Formula, Space group, System, Method, Remark, Result
monoclinic ZrO2, P21/c, "Ge on Zr's site next to a vacancy of O, charge -1, spin 1/2, on the O site with 3 Zr at a mean 2.09 Å, about C1 symmetry, nucleus: Zr with 6 O at 2.04 to 2.28 Å, 2.89 Å from the atom with the most spin", HSE06, -, ∫(ρ↑ − ρ↓) dV over the atom's Voronoi cell 0.172 electrons; s-orbital spin population in the atom's PAW sphere 0.014 electrons; PAW-sphere p spin population of the atom 0.005 electrons; d contribution to the site's PAW-sphere spin magnetisation 0.095 electrons; atomic f spin population ρ_f (PAW sphere) 0.001 electrons
3C-SiC, -, "interstitial Si, 3C polytype, charge +3, spin 1/2, about C3v symmetry, nucleus: Si with 4 C at 1.81 to 2.01 Å and 1 Si at 2.40 Å, 2.4 Å from the atom with the most spin, mean of 3 alike", r²SCAN on HSE06 geometries, the cell is far too small for this state, ∫(ρ↑ − ρ↓) dV over the atom's Voronoi cell 0.028 electrons
monoclinic HfO2, -, "La on the Hf site, charge +2, spin 3/2, about C1 symmetry, nucleus: Hf with 7 O at 2.00 to 2.31 Å, 7.45 Å from the atom with the most spin", HSE06, "a lower, rearranged state exists", ∫(ρ↑ − ρ↓) dV over the atom's Voronoi cell -0.013 electrons; s-orbital spin population in the atom's PAW sphere -0.001 electrons; d contribution to the site's PAW-sphere spin magnetisation -0.013 electrons